Computed values

Task: estimate the ωB97M-V//ωB97X-D3(BJ) result for the gas-phase ligand exchange Ti(N(CH3)2)4 + Al(CH3)3 → Ti(N(CH3)2)3(CH3) + Al(N(CH3)2)(CH3)2 (remark: not checked against measurements).
Answer: heat of reaction ΔH at 298 K 2.3 kJ mol⁻¹, free enthalpy of reaction Δ$_{r}$G at 100 °C and 1 bar 3.6 kJ mol⁻¹, free enthalpy of reaction Δ$_{r}$G at 200 °C and 1 bar 2.7 kJ mol⁻¹, free enthalpy of reaction Δ$_{r}$G at 300 °C and 1 bar 1.7 kJ mol⁻¹ and free enthalpy of reaction Δ$_{r}$G at 400 °C and 1 bar 0.5 kJ mol⁻¹

Q: What does PBE0-D3(BJ)//ωB97X-D3(BJ) give for the gas-phase addition of H2O to WO2Cl2 to form WO(OH)2Cl2 (remark: not checked against measurements)?
A: The heat of reaction ΔH at 298 K is -42.6 kJ mol⁻¹.

Task: estimate the ωB97M-V//ωB97X-D3(BJ) result for the insertion Al(CH$_{3}$)$_{2}$Cl(g) + SiF$_{2}$(g) → Al(SiClF$_{2}$)(CH$_{3}$)$_{2}$(g).
Answer: heat of reaction ΔH at 298 K -50.3 kJ mol⁻¹, free enthalpy of reaction Δ$_{r}$G at 100 °C and 1 bar 8.7 kJ mol⁻¹, free enthalpy of reaction Δ$_{r}$G at 200 °C and 1 bar 25.4 kJ mol⁻¹, free enthalpy of reaction Δ$_{r}$G at 300 °C and 1 bar 41.9 kJ mol⁻¹ and free enthalpy of reaction Δ$_{r}$G at 400 °C and 1 bar 58.4 kJ mol⁻¹

Q: What does optB88-vdW//PBE0-D3(BJ) give for the gas-phase reaction cyclo[CH(SiCl3)CHCHCHCH] → Cp + SiCl3 (remark: not checked against measurements)?
A: The ΔH$_{rxn}$ at 298 K is 286.6 kJ mol⁻¹.

Task: estimate the r2SCAN-D4//ωB97X-D3(BJ) result for the gas-phase ligand exchange NbH3Cp2 + Al(CH3)3 → NbH2(CH3)Cp2 + AlH(CH3)2 (remark: not checked against measurements).
Answer: heat of reaction ΔH at 298 K 76.1 kJ mol⁻¹

Q: What does rev-vdW-DF2//PBE0-D3(BJ) give for the gas-phase reaction Zr(N(CH3)2)3Cp → Zr(N(CH3)2)3 + Cp (remark: not checked against measurements)?
A: The ΔH$_{rxn}$ at 298 K is 382.6 kJ mol⁻¹.

Task: estimate the ωB97M(2)//PBE0-D3(BJ) result for the gas-phase reaction Al(N(CH3)2)2(EtCp) → Al(cyclo[C(CHCH3)CHCHCHCH])(N(CH3)2) + HN(CH3)2 (remark: not checked against measurements).
Answer: ΔH$_{rxn}$ at 298 K 232.4 kJ mol⁻¹

Q: What does PBE0-D3(BJ)//ωB97X-D3(BJ) give for the gas-phase protolysis WH2Cp2 + N2H4 → WH(NH2NH)Cp2 + H2 (remark: the same calculation in ωB97M-V missed its lab check on transition metals' reaction enthalpies)?
A: The heat of reaction ΔH at 298 K is 44.9 kJ mol⁻¹.

Q: What does ωB97M-V//ωB97X-D3(BJ) give for the gas-phase protolysis Pt(MeCp)(CH3)3 + HCl → Pt(CH3)3Cl + MeCpH (MeCpH: 1-methylcyclopentadiene) (remark: this method missed its lab check on transition metals' reaction enthalpies)?
A: The heat of reaction ΔH at 298 K is 51.3 kJ mol⁻¹, the free enthalpy of reaction Δ$_{r}$G at 100 °C and 1 bar is 33.7 kJ mol⁻¹, the free enthalpy of reaction Δ$_{r}$G at 200 °C and 1 bar is 29.0 kJ mol⁻¹, the free enthalpy of reaction Δ$_{r}$G at 300 °C and 1 bar is 24.6 kJ mol⁻¹ and the free enthalpy of reaction Δ$_{r}$G at 400 °C and 1 bar is 20.2 kJ mol⁻¹.

Q: What does PBE0-D3(BJ)//ωB97X-D3(BJ) give for the insertion SiCl$_{4}$(g) + SiF$_{2}$(g) → SiCl$_{3}$SiClF$_{2}$(g)?
A: The heat of reaction ΔH at 298 K is -148.9 kJ mol⁻¹.

Task: estimate the PBE0-D3(BJ) result for the gas-phase reaction AlH2(MeCp) → AlH(MeCp) + H (remark: not checked against measurements).
Answer: ΔH$_{rxn}$ at 298 K 317.0 kJ mol⁻¹ and entropy change on reaction at a temperature of 298 K and a pressure of 1 bar 117 J/(mol K)

Task: estimate the PW6B95-D3(BJ)//ωB97X-D3(BJ) result for the reaction MoCl$_{4}$(g) + SiHCl$_{3}$(g) → Mo(SiCl$_{3}$)Cl$_{3}$(g) + HCl(g) (remark: not checked against measurements).
Answer: heat of reaction ΔH at 298 K 70.2 kJ mol⁻¹